First-principles data

non-crystalline Ga$_{2}$O$_{3}$, O atom (bonded to 3 Ga; 2.72 Å from the defect) at interstitial H (charge -1; as a hydroxyl; nearest metals Ga at 2.4 Å, Ga at 2.4 Å, Ga at 2.6 Å, Ga at 2.6 Å and Ga at 2.6 Å) | r²SCAN (remark: such values missed their lab check; a learned potential made the glass; metals trap two of the electrons; includes a lasting rearrangement of the glass) | ¹⁷O quadrupolar coupling constant C_Q 5.37 MHz | quadrupolar asymmetry parameter η$_{Q}$ 0.06